According to rev-vdW-DF2//r2SCAN+rVV10, the reaction Hf(NMe2)4 → Hf(NMe2)3* + NMe2* (Hf(NMe2)4 = tetrakis(dimethylamido)hafnium) at a full inhibitor layer of 1,3-dimethylimidazol-2-ylidene (bound by IMe → C5H7N2* + ½ H2; 3.8 per nm²), less one molecule per cell, on bare Ru(0001) (1.57 nm² cell) (remark: not checked against measurements; from a constrained structure, not a true saddle) has a transition-state energy (relative to the separated reactants) of 4.60 eV, an activation barrier (from the adsorbed state) of 5.46 eV and a shift of the transition-state energy by the inhibitor (inhibited less uninhibited surface, each at its best site) of 7.16 eV.
According to r2SCAN+rVV10, the reaction O-H* + (O)2WF4* → (O)3WF3* + HF (later ligand exchange; following O-H* + WF6 → O-WF5* + HF and then O-H* + O-WF5* → (O)2WF4* + HF; the grafted W is bonded to two O of the surface) on non-crystalline SiO2 with 4.1 surface OH per nm² (A = 1.45 nm² per surface cell) (remark: not checked against measurements; includes a rearrangement after desorption; may be largely strain; one patch of a glass that a learned potential made) has a desorption energy of the gaseous product of -0.76 eV.
At the HSE06 on r2SCAN geometries level, an In atom (neighbours O at 2.09, 2.10, 2.15, 2.19 and 2.23 Å; nearest metal Ga at 2.99 Å; 4.68 Å from the defect) at an O vacancy holding one H (charge 0; as H on metal; the missing O was bonded to 1 In, 1 Ga and 1 Zn; nearest metals Zn at 1.7 Å, Ga at 1.9 Å, In at 2.8 Å, Ga at 3.2 Å and Zn at 3.7 Å) in low-density amorphous InGaZnO4 (4.75 g/cm³) (remark: a learned potential made the glass; it may ionize in a larger cell; this form is never the stable one in HSE06) shows a net s spin on the atom (in its PAW sphere) of 0.008 electrons, a net p spin on the atom (in its PAW sphere) of 0.000 electrons and a net d spin on the atom (in its PAW sphere) of 0.000 electrons.
At the PW6B95-D3(BJ)//ωB97X-D3(BJ) level, an intermediate species in the vapor-phase ligand exchange of Nb(CH3)3Cl2 with AlH3 producing NbH(CH3)3Cl and AlH2Cl (total spin 0, having both the existing and the new bonds) (remark: not checked against measurements) shows an enthalpy at 298 K relative to the separated reactants of -108.7 kJ/mol.
At the r2SCAN+rVV10 level, the etch step (*Si)2(*SiH)SiF + HF(g) + H2O(g) → (*Si)2SiF2 + *SiH2 + H2O(g) (HF breaking the Si-Si dimer bond, with H2O as the proton's relay; doped with P; P in place of a subsurface Si, two bonds from the site) on (2×1)-reconstructed Si(100) surface with each dimer atom capped by a single H (simulation cell of 1.18 nm²) (remark: a state is metallic, and so sensitive to the k-mesh) shows a zero-point correction to the co-adsorption energy of both molecules before reaction of 0.17 eV.
According to CCSD(T)//ωB97X-D3(BJ), gaseous MoOI2 (name: diiodooxomolybdenum) (remark: not checked against measurements) has an adiabatic ionization energy of 8.53 eV and an adiabatic electron affinity of 2.37 eV.
At the r2SCAN on HSE06 geometries level, Ca on In's site in bixbyite In2O3 (Ia-3) (charge +1, spin 1, on the In site with 6 O at a mean 2.18 Å, about Ci symmetry, nucleus: In with 6 O at 2.11 to 2.24 Å, 2.23 Å from the atom with the most spin, mean of 2 alike) (remark: a lower, rearranged state exists; the isotropic part lacks core polarization) shows an isotropic ¹¹⁵In hyperfine coupling a of -34.0 MHz and an axial ¹¹⁵In hyperfine coupling b (A∥ = a + 2b) of -1.32 MHz.
At the HISS level, hydrogen interstitial (H_i) in amorphous In-Ga oxide with In:Ga = 1:2 (averaged across sites, E_F at the CBM, relative to half the H2 energy) (remark: a learned potential made the glass; not checked against measurements) shows a formation energy (charge +1) of -0.17 eV and a formation energy (charge -1, counting only the hydride at -1) of 0.60 eV.